Computed values

Mo2ReSSe5 in Cm, -2.4% biaxial strain in the (001) plane; rVV10; density of states within about 0.2 eV of the Fermi energy 0.439 states/eV per atom; average in-plane normal stress (+ tensile, − compressive) -3.816 GPa
L10 NbIr, +1.6% equibiaxial strain in (110); PBEsol; density of states within about 0.2 eV of the Fermi energy 0.846 states/eV per atom; average Fermi velocity 6.097 10⁵ m/s; strain energy 7.051 meV per atom; average in-plane normal stress (+ tensile, − compressive) 4.247 GPa
Hf2ZnN in R-3m, -1.2% equibiaxial strain in (0001); optB86b-vdW; density of states within about 0.2 eV of the Fermi energy 0.436 states/eV per atom; strain energy 4.087 meV per atom; average in-plane normal stress (+ tensile, − compressive) -3.396 GPa
TiTe2 in P63mc; LDA; density of states within about 0.2 eV of the Fermi energy 0.506 states/eV per atom